DFT results

Ti3TeS5 [P3m1], (0001) surface
functional: r2SCAN+rVV10
surface energy per unit area: 0.18 J m⁻²

Mg2SeS [R3m], (11-20) surface
functional: r²SCAN
surface energy per unit area: 0.58 J m⁻²

B4 Co19 Si8 [C2, No. 5], (1 0 1̄) surface
functional: r²SCAN
surface energy per unit area: 2.31 J m⁻²

Mg2 Nb2 Ni1 O8 [C2/c, No. 15], (1 1 1̄) surface
functional: r²SCAN
surface energy per unit area: 1.24 J m⁻²